[RPBE//rev-vdW-DF2] the reaction AlH(N(CH3)2)* → Al(N(CH3)2)* + H* on Mo(110) (remark: this method puts whole depositions too far uphill; a bond is so stretched that an adsorbate may be little more than its pieces): Δ_rE for separately adsorbed species = -0.25 eV
[LAK on r2SCAN geometries] amorphous multicomponent oxide with In, Ga and Zn cations in a mole ratio of 1:1:2, O atom (bonded to 1 In and 2 Ga; 3.34 Å from the defect) at an O vacancy holding one H (charge -1; as H on metal; the missing O was bonded to 1 In, 1 Ga and 2 Zn; nearest metals Zn at 1.9 Å, Zn at 1.9 Å, In at 2.5 Å, Ga at 2.9 Å and In at 3.4 Å) (remark: such values missed their lab check; a learned potential made the glass; it may ionize in a larger cell; metals trap two of the electrons, and in HSE06 such forms are almost never as stable as charge +1; includes a lasting rearrangement of the glass): ¹⁷O quadrupolar coupling constant C_Q = 3.89 MHz
[B2GP-PLYP-D3(BJ)//ωB97X-D3(BJ)] gas-phase dissociative electron attachment e⁻ + GaCl3(NHMe2) → GaCl2(NHMe2) + Cl⁻ (remark: not checked against measurements): thermochemical onset at 0 K = 1.04 eV
[r2SCAN + Boltzmann transport with a constant mean free path] Heusler Ni2NbAl, r²SCAN geometry (remark: this method missed its lab check; the lattice has imaginary phonons at 295 K in one or more functionals): ordinary R_H at 295 K (low-field limit, negative if electron-like) = 3.01 ×10⁻¹⁰ m³/C
[PBE0-D3(BJ)] gas-phase reaction GaCl(NMe2)2 → GaCl(NMe2) + NMe2 (remark: not checked against measurements): BDE at 298 K = 289.5 kJ mol⁻¹, ΔS of reaction at T = 298 K and p = 1 bar = 192 J/(mol K)
[vdW-DF2] GaMe3 adsorbed on bare Rh(111), coverage 1.01 per nm², reacted: split into GaCH3 (on Rh) and 2 × CH3 (on Rh), 2 Ga-C bonds opened (remark: the same calculation in r2SCAN+rVV10 missed its lab check): ΔE_ads, reactive, from the gas phase (exothermic < 0) = -1.93 eV
[HSE06 on r2SCAN geometries] low-density amorphous InGaZnO4 (4.75 g/cm³), O atom (bonded to 1 In and 2 Ga at 1.86 to 2.23 Å), quenched, defect-free, sample ID 5 (remark: such values missed their lab check; a learned potential made the glass): ¹⁷O quadrupolar coupling constant C_Q = 4.97 MHz
[r2SCAN-D4//ωB97X-D3(BJ)] gaseous WOCl4(SMe2), name: tetrachloro(dimethyl sulfide)oxotungsten (remark: not checked against measurements; DFT may falsely share the charge between the ion's pieces): adiabatic IE to a weakly bound cationic complex of fragments = 8.48 eV